DFT results

V₂Nb₇O₁₀ (space group P4/mmm), gap: HSE06, wavelength: 310, period: 100, width: 30, height: 150 by Meep, on r2SCAN+U => extinction ratio of the wire-grid polarizer at 310 nm 21.0 dB, TM transmittance of the wire grid at 310 nm 57 %